Computed values

crystal	space group	theory	average volume per atom [Å3/atom]
Li₃Sc₃USe₈	R3̄m, rhombohedral	DFT (r2SCAN)	22.8
Mg3CuZn2	Cmmm	DFT (r2SCAN)	16.6